[r²SCAN] InGaZnO4 (amorphous, quench rate = 270 K/ps), In atom (bonded to 4 O; 3.52 Å from the defect) at an O vacancy (charge 0; the missing O was bonded to 2 In, 1 Ga and 1 Zn; nearest metals Zn at 1.8 Å, In at 1.9 Å, In at 2.7 Å, Ga at 3.3 Å and Ga at 3.5 Å) (remark: such values missed their lab check, which had only other elements; a learned potential made the glass; includes a lasting rearrangement of the glass): quadrupole coupling constant C_Q of ¹¹⁵In = -139 MHz, EFG asymmetry parameter η = 0.78
[HSE06 on r²SCAN geometries] amorphous multicomponent oxide with In, Ga and Zn cations in a mole ratio of 2:3:1, In atom (with a share of the trapped electrons; neighbours O at 2.13, 2.19, 2.21 and 2.34 Å; nearest metal Ga at 2.72 Å; 2.93 Å from the defect) at interstitial H (charge -1; as a hydroxyl; nearest metals Zn at 2.4 Å, In at 2.5 Å, In at 2.5 Å, In at 2.6 Å and In at 2.9 Å) (remark: such values missed their lab check, which had only other elements; a learned potential made the glass; metals trap two of the electrons, and in HSE06 such forms are almost never as stable as charge +1; includes a lasting rearrangement of the glass): quadrupole coupling constant C_Q of ¹¹⁵In = 246 MHz, EFG asymmetry parameter η = 0.56
[LAK on r²SCAN geometries] amorphous multicomponent oxide with In, Ga and Zn cations in a mole ratio of 2:1:1, In atom (bonded to 5 O at 2.02 to 2.23 Å), defect-free quenched configuration #6 (remark: such values missed their lab check, which had only other elements; a learned potential made the glass): quadrupole coupling constant C_Q of ¹¹⁵In = 269 MHz